At the GGA-PBEsol level, the (110) face of Al3FeSc4 (P4/mmm, no. 123) (slab thickness = 9.1 Å) shows an electronic DOS in a window of about ±0.2 eV centered on the Fermi energy of 0.911 states/eV per atom, a spin polarization near the Fermi level of -25.90 % and a largest atomic spin magnetic moment of 1.225 μ_B.
At the GGA-PBEsol level, a slab model of the (110) surface of Ni5V (slab thickness ca. 9 Å, Miller indices {311} referred to the underlying cubic lattice) shows an electronic DOS in a window of about ±0.2 eV centered on the Fermi energy of 1.078 states/eV per atom.
According to r2SCAN+SOC, AlAs2In2P (P-3m1, no. 164) has an electronic DOS in a window of about ±0.2 eV centered on the Fermi energy of 0.460 states/eV per atom.
According to r²SCAN, the (10-10) surface of Fe5Si (P-3m1) (6.8 Å film) has an electronic DOS in a window of about ±0.2 eV centered on the Fermi energy of 0.607 states/eV per atom, a spin polarization near the Fermi level of -30.16 % and a largest atomic spin magnetic moment of 2.828 μ_B.
At the GGA-PBEsol level, the (100) face of MnScSi (P4/nmm, no. 129) (slab thickness = 5.6 Å) shows an electronic DOS in a window of about ±0.2 eV centered on the Fermi energy of 0.938 states/eV per atom, a spin polarization near the Fermi level of 7.74 % and a largest atomic spin magnetic moment of 2.490 μ_B.
At the v2-sregTM level, the (11-20) face of C4HfNbTa2 (R3m, no. 160) (slab thickness = 7.9 Å) shows an electronic DOS in a window of about ±0.2 eV centered on the Fermi energy of 0.350 states/eV per atom.
According to HISS, the (11-20) face of Ca3Cu4Sr (P3m1, no. 156) (slab thickness = 10.4 Å) (remark: doubtful) has an electronic DOS in a window of about ±0.2 eV centered on the Fermi energy of 0.427 states/eV per atom.
According to HSE, the (111) face of Ca6Mg2O (Fm-3m, no. 225) (slab thickness = 5.8 Å) (remark: doubtful) has an electronic DOS in a window of about ±0.2 eV centered on the Fermi energy of 0.752 states/eV per atom.
At the HSE03 level, the (100) face of Ag2Au3Pt2 (C2/m, no. 12) (slab thickness = 9.5 Å) shows an electronic DOS in a window of about ±0.2 eV centered on the Fermi energy of 0.312 states/eV per atom.
At the r²SCAN level, the (100) face of Ga2Ni2Sr (I4/mmm, no. 139) (slab thickness = 12.4 Å) shows an electronic DOS in a window of about ±0.2 eV centered on the Fermi energy of 0.592 states/eV per atom.
According to HSE, the (100) surface of LaBi3 (I4/mmm) (4.7 Å film) has an electronic DOS in a window of about ±0.2 eV centered on the Fermi energy of 0.523 states/eV per atom.
According to PBEsol+SOC, the (11-20) face of AsMn2Sb (P-6m2, no. 187) (slab thickness = 3.7 Å) has an electronic DOS in a window of about ±0.2 eV centered on the Fermi energy of 0.673 states/eV per atom, a largest atomic spin magnetic moment of 3.434 μ_B and a highest atom-resolved orbital moment mL in absolute value of 0.023 μ_B.
According to GGA-PBEsol, the (001) face of orthorhombic AlPdY (slab thickness = 11.5 Å) has an electronic DOS in a window of about ±0.2 eV centered on the Fermi energy of 0.717 states/eV per atom.
According to HISS, the (010) face of Ga2IrSr2 (C2/m, no. 12) (slab thickness = 8.7 Å) has an electronic DOS in a window of about ±0.2 eV centered on the Fermi energy of 0.567 states/eV per atom.
At the PBEsol+SOC level, a sheet of Hf2VS4Te2 (C2/m) (1 layer) (remark: doubtful) shows an electronic DOS in a window of about ±0.2 eV centered on the Fermi energy of 0.520 states/eV per atom.
At the HSEsol level, a slab model of the (101) surface of Al4Rh5Zr (thickness ≈ 9 Å, indices referred to the ordered cell, Mg substituted for the outermost Al) shows an electronic DOS in a window of about ±0.2 eV centered on the Fermi energy of 0.287 states/eV per atom.